Computed values

When Se adatom on free-standing monolayer 2H-WS$_2$ is calculated with dielectric-dependent range-separated hybrid r2SCAN (remark: a charge is only barely stable), the stable charge state at midgap Fermi level is 0.00 e, the q$_{max}$ (stable charge states) is 1 e and the minimum stable charge state is -1 e.
When potassium ad-atom on a free-standing single sheet of hexagonal BN is calculated with dielectric-dependent range-separated hybrid r2SCAN (remark: a further charge may be stable), the stable charge state at midgap Fermi level is 1 e, the q$_{max}$ (stable charge states) is 1 e and the minimum stable charge state is 0.00 e.
We ran r2SCAN+rVV10 on an adatom of Au on free-standing pentagonal monolayer PdS$_2$ and found that its stable charge state at midgap Fermi level is 0.00 e.
When Mo_W–V_Se complex in free-standing monolayer 2H-WSe$_2$ is calculated with dielectric-dependent range-separated hybrid r2SCAN, the stable charge state at midgap Fermi level is 0.00 e, the q$_{max}$ (stable charge states) is 0.00 e and the minimum stable charge state is -1 e.
When Mo-substitutional Si in freestanding ML 2H-MoS$_2$ is calculated with HSE, the stable charge state at midgap Fermi level is 0.00 e, the q$_{max}$ (stable charge states) is 1 e and the minimum stable charge state is -2 e.
When Mo-substitutional Al in freestanding ML 2H-MoTe$_2$ is calculated with dielectric-dependent range-separated hybrid r2SCAN, the stable charge state at midgap Fermi level is 0.00 e, the q$_{max}$ (stable charge states) is 1 e and the minimum stable charge state is -2 e.
When Mo-substitutional Y in freestanding ML 2H-MoSe$_2$ is calculated with rev-vdW-DF2 (remark: a further charge may be stable), the stable charge state at midgap Fermi level is -1 e.
When interstitial In inside the layer of free-standing monolayer InSe is calculated with r2SCAN+rVV10, the stable charge state at midgap Fermi level is 1 e.